First-principles data

When the reaction MoH2(EtCp)* → MoH2* + (EtCp)* on Mo(110) is calculated with harmonic transition-state theory on RPBE//rev-vdW-DF2 (remark: a much lower path may exist; DFT didn't follow the whole path), the log10(k_1/s⁻¹), forward step, T = 200 °C is -8.9, the log10(k_1/s⁻¹), forward step, T = 300 °C is -5.1, the log10(k_1/s⁻¹), forward step, T = 400 °C is -2.4 and the common logarithm of the rate constant of the back reaction in s⁻¹ per site, at 300 °C and unit coverages is -1.2.

We ran harmonic transition-state theory on RPBE//rev-vdW-DF2 on the reaction dmbd* → CH3C(CH2)C(CH2)CH2* + H* on Ru(10-15) (dmbd: 2,3-dimethylbutadiene) and found that its log10(k_1/s⁻¹), forward step, T = 200 °C is 6.3, its log10(k_1/s⁻¹), forward step, T = 300 °C is 7.4, its log10(k_1/s⁻¹), forward step, T = 400 °C is 8.2, its common logarithm of the rate constant of the back reaction in s⁻¹ per site, at 300 °C and unit coverages is 6.8 and its log10 γ at 300 °C, γ = reaction probability per gas-surface collision is 0.0.